According to HSE06, WNi2 (space group Immm) (remark: without LO-TO splitting) has a top zone-centre optical mode of 273 cm-1. According to HSE06, Mg2ZrN2 (space group P-3m1) (remark: without LO-TO splitting) has a top zone-centre optical mode of 528 cm-1.